Simulation summary

r²SCAN run on SrAu₆Al intermetallic (P4/mmm) finished: gold 5d occupation number per atom = 9.7, mean energy of the filled gold 5d states measured from the Fermi level = -4.61 eV, aluminum 3p occupation number per atom = 2.5, mean energy of the filled aluminum 3p states measured from the Fermi level = -4.32 eV
r²SCAN run on Y₅Ag₄In intermetallic (P4/mmm) finished: electronic density of states at the Fermi level N(EF) = 0.67 per eV per atom
r²SCAN run on MnGa intermetallic (I4₁/amd) finished: magnetization = 1.29 T, P(EF) = -35 %; vs experimental value: MnGa (L1_0, P4/mmm): saturation magnetisation = 0.78 T
r2SCAN+rVV10 run on Ca2AgBi (P4/mmm) finished: bandgap calculated with spin–orbit coupling (SOC) = 0.00 eV
r2SCAN+rVV10 run on CsAuI2Cl2 (P21/c) finished: chlorine 3p occupation number per atom = 5.5, centroid of the occupied Cl 3p PDOS (E_VBM = 0) = -2.09 eV
r²SCAN run on lanthanum gold gallium germanide (La₂Au₃GaGe₄) (P4̄m2) finished: plasma frequency = 3.13 eV, rms Fermi velocity ⟨v_F²⟩^(1/2) = 5.80 ×10⁵ m/s, product of electrical resistivity ρ and carrier mean free path λ = 32.3 ×10⁻¹⁶ Ω m², lowest Drude plasma frequency = 2.38 eV, ωp,max = 3.45 eV, product of resistivity and electron mean free path along the most favourable axis = 27.4 ×10⁻¹⁶ Ω m²
r²SCAN run on LaPt₂Zn₃ intermetallic (C2/m) finished: imaginary part of the interband dielectric function at 3 eV = 11, imaginary part of the interband dielectric function at 5 eV = 6.5
r²SCAN run on cubic pyrochlore Sc₂Ge₂O₇ finished: linear pressure coefficient of Eg = 16.9 meV/GPa, calculated volumetric deformation potential of the energy gap = -3.97 eV, calculated dE_g^dir/d ln V = -4.15 eV, modulus of hydrostatic compression = 235 GPa